{"formula": "Ta2MoN", "sg": "P21/m", "xc": "DFT (r2SCAN)", "mass density [g/cm3]": 14.00, "energy relative to competing phases [meV/atom]": 87, "E_coh [eV atom⁻¹]": 7.29, "electronic density of states at the Fermi level N(E_F) [per eV per atom]": 0.41}
{"formula": "ZnBeTe2", "sg": "I-42d", "xc": "r²SCAN+rVV10", "mass density [g/cm3]": 5.46, "energy relative to competing phases [meV/atom]": 6, "E_coh [eV atom⁻¹]": 3.14}